We ran optB88-vdW on copper(I) hydride (CuH) (space group P6_3mc) and found that its lattice constant a is 2.860 Å and its lattice constant c is 4.612 Å. When it is measured, a = 2.9, c = 4.62 Å (wurtzite (B4)).